Computed values

At the LAK on r2SCAN geometries level, an O atom (bonded to 3 In at 2.03 to 2.18 Å) in low-density amorphous InGaZnO₄ (5.53 g/cm³) (no defects, quench #5) (remark: such values missed their lab check; a learned potential made the glass) shows a quadrupole coupling C_Q of ¹⁷O of 3.79 MHz.